According to RPBE ΔSCF on r2SCAN+rVV10 geometries, a surface Cu atom (bonded to 9 Cu, and to N of the adsorbate; 0.3 Å above the adsorbate-free surface's top heavy atom) beside intact adsorbed trimethyl(pyrrolidino)silane on pristine copper (111) substrate (surface coverage 0.67 nm⁻²) (remark: its lab check passed, but had no case like this) has a binding energy of the Cu 2p3/2 photoemission line (zero at the Fermi level, calibrated using one measured line) of 932.35 eV and a Cu 2p3/2 binding energy shift relative to the substrate peak of -0.46 eV.